## monoclinic CaMg2Ga2N4 (space group Cm), (100) surface plane, a half-occupied layer of Ca termination above N
r2SCAN meta-GGA results
γ_avg: 1.62 J/m2
azimuthally averaged mean surface stress (tensile > 0): 1.1 N/m